Computed values

At the PET-OMAD-S (machine-learned potential) level, Ti2TaMo3 in Cmm2 shows a bulk modulus of 179 GPa. At the DFT (r2SCAN) level, HfV2Mn3 in P4/mmm (remark: doubtful) shows a lattice constant a of 3.038 Å, a lattice constant c of 9.736 Å, a density of 8.228 g/cm³, a mean distance to the nearest neighbour of 2.630 Å and a mean distance from Hf to its 14 nearest neighbours of 3.005 Å. At the BEEF-vdW level, YGa2 in P63/mmc (on the lattice of CaGa2) shows a density of states within about 0.4 eV of the Fermi level of 0.495 states/eV per atom. At the r2SCAN+D3(BJ)-ATM level, Zn3Zr2TiN6 in P31m shows a hole mass (harmonic mean over directions) of 0.496 m_e, a highest zone-centre vibration of the computed cell of 699.5 cm⁻¹ and an energy of mixing from ZnZrN2 and ZnTiN2 in the P3m1 structure of 9.484 meV/atom. At the TM level, ScGaN2 in R3m (remark: doubtful: the cell isn't fully relaxed) shows a volume of 13 Å³ per atom. At the SG4 level, SrIn4AgPd2 in Immm shows a volume of 22 Å³ per atom. At the hybrid DFT (HSE06) level, Sc2TiN3 in Immm (on the lattice of Sc2ZrN3) shows a density of states within about 0.2 eV of the Fermi level of 0.215 states/eV per atom. According to r2SCAN+rVV10, CaCuSn in P4/nmm has a volume of 23 Å³ per atom.